| compound | space group | case | theory | remark | result |
|---|---|---|---|---|---|
| baddeleyite-type HfO<sub>2</sub> | - | S substituting for O, O site, CN = 3 (Hf), d<sub>avg</sub> = 2.08 Å, M = 1 μB (q = +1), 0 μB (q = 0) | HISS + one-dimensional multiphonon theory with HSE06 coupling | it has rearranged away from the named sites; one charge is never the lowest (negative U); the host also self-traps holes; depends on where the coupling is taken; such values missed their lab check badly, and real capture can be far faster | direct nonradiative multiphonon hole capture cross section at T = 300 K, initial charge state 0 1.8e-17 cm² |
| 4H-SiC | P63mc | S on Si's site, on the quasi-cubic site of Si, net spin 0 μB at charge 0 and 1 μB at charge -1, in a metastable form at charge 0 | r2SCAN + one-dimensional multiphonon theory with HSE06 coupling | from an extrapolated curve; such values missed their lab check badly, and real capture can be far faster | electron capture cross section by direct multiphonon emission at 300 K for the defect in charge state 0 1.1e-14 cm² |